Computed values

Within DFT-r2SCAN, the (001) surface of scheelite-type NaO4I (I41/a) (5.9 Å film) is found to have an ionization energy of 8.7 eV. Within DFT-PBE, a (110)-oriented NaCl-type BaO surface (6.0 Å thick film) is found to have an ionization energy of 2.5 eV. As measured, BaO (Fm-3m) has an ionisation energy of 5 eV (photoemission threshold). Within DFT-PBE, a (11-20)-oriented ordered Cs0.5Rb0.5I surface (No. 166) (8.1 Å thick film) is found to have an ionization energy of 5.0 eV. Within DFT-HSE06, a (110)-oriented ordered K0.5Rb0.5Au surface (No. 225) (11.6 Å thick film) is found to have an ionization energy of 3.5 eV. Within DFT-PBE, a (110)-oriented AlTaO4 surface (No. 109) (4.6 Å thick film) is found to have an ionization energy of 8.0 eV. Within WC, a (110)-oriented InN surface (No. 216) (14.3 Å thick film) is found to have an ionization energy of 5.2 eV. A nanosheet of ordered Sn0.5Ge0.5S0.25Se0.75 (No. 6) (number of layers: 1) was studied in DFT (LDA) (remark: doubtful), where its ionization energy equals 4.3 eV. A nanosheet of In5GaSe6 (No. 8) (2-layer) was studied in HSE06@PBE (remark: doubtful), where its ionization energy equals 6.0 eV. The (001) surface of rock-salt LaAs (Fm-3m) (12.4 Å film) was studied in DFT-r2SCAN, where its ionization energy equals 3.8 eV. Within PBE0@PBE, a (11-20)-oriented GaAl2As3 surface (No. 156) (4.0 Å thick film) is found to have an ionization energy of 6.3 eV. a (11-20)-oriented ordered SnS0.5Se0.5 surface (No. 166) (8.3 Å thick film) was studied in optB88-vdW, where its ionization energy equals 4.6 eV. Within DFT-HSE06, a nanosheet of SiGe3H (H → F in the outermost H layer) is found to have an ionization energy of 7.6 eV.